Computed values

Q: What does PBEsol+D3(BJ) give for a neutral N vacancy defect (next to 1 Al, 2 Ga and 1 In) in InGa3Al2N6 [P2, monoclinic] (24-atom simulation cell) (remark: doubtful: the moment doesn't fit the electron count, so bands are partly filled on this k-mesh)?
A: The net spin moment of the cell is 0.778 μB and the largest spin moment on one atom is 0.086 μB.